Calculated properties

TiO2 (titanium dioxide) [I41/amd], anatase structure, in tension along [001], other stresses relaxed by DFT (r2SCAN) → d(Ti–O) of the most stretched bond at tensile strain ε = 12.5% 2.116 Å, d(Ti–O) of the most stretched bond at tensile strain ε = 15% 2.151 Å